Calculated properties

| compound | space group | case | theory | remark | specific surface energy [J/m²] |
|---|---|---|---|---|---|
| Ag<sub>23</sub>PbHgO<sub>4</sub>(PO<sub>4</sub>)<sub>7</sub> (100) surface | #1 | - | r²SCAN | may be polar | 0.47 |
| Ca9Y2O12 | P-3m1 | (01-11) surface | r²SCAN | - | 0.82 |
| Li<sub>2</sub>TlMgSbSe<sub>4</sub> (10-10) surface | #186 | - | r²SCAN+rVV10 | - | 0.46 |
| MgAl2GeAs4 | Pmn21 | (120) surface | r²SCAN+rVV10 | - | 0.82 |
| Pt<sub>2</sub>Zn intermetallic | #10 | (10-1) surface | r²SCAN | - | 1.57 |
| CdB<sub>2</sub>O<sub>4</sub> (100) surface | #82 | - | r²SCAN | may be polar | 2.46 |
| TlInCl2 | Fm-3m | (210) surface | r²SCAN+rVV10 | - | 0.27 |
| GeO<sub>2</sub> (101) surface | #60 | - | r²SCAN | - | 1.46 |